rev-vdW-DF2 predicts that LiAuTaCl6 [R3] (at 1 GPa) has a density of states within about 0.2 eV of the Fermi level of 0.632 states/eV per atom.